Calculated properties

At the RPBE//rev-vdW-DF2 level, *CHNH2 → *CHNH + *H over Ru(10-11) (remark: not checked against measurements) shows a ΔE of reaction with adsorbates at infinite separation of -0.62 eV. At the optB88-vdW//rev-vdW-DF2 level, CH2CH* → CH2* + CH* on Mo(111) (remark: not checked against measurements) shows a ΔE of reaction with adsorbates at infinite separation of -0.16 eV.